First-principles data

A Na substitutional on Si in 4H-SiC (4H polytype, quasicubic silicon site, -3 charge state, defect density 1 × 10²⁰ cm⁻³, without phonon-electron scattering) was studied in HSE06 (partly with r2SCAN force constants) + T-matrix and Boltzmann transport (remark: the same calculation in r2SCAN missed its lab check on dopants that give free carriers; the defect's scattering is probably a little low; from a small supercell, whose images affect the defect strongly), where its avg. phonon-defect relaxation rate 1/τ_def (f = 2 THz) equals 0.26 ns⁻¹, its avg. phonon-defect relaxation rate 1/τ_def (f = 3 THz) equals 1.4 ns⁻¹, its avg. phonon-defect relaxation rate 1/τ_def (f = 4 THz) equals 5.5 ns⁻¹, its avg. phonon-defect relaxation rate 1/τ_def (f = 6 THz) equals 250 ns⁻¹, its avg. phonon-defect relaxation rate 1/τ_def (f = 8 THz) equals 110 ns⁻¹ and its avg. phonon-defect relaxation rate 1/τ_def (f = 12 THz) equals 110 ns⁻¹.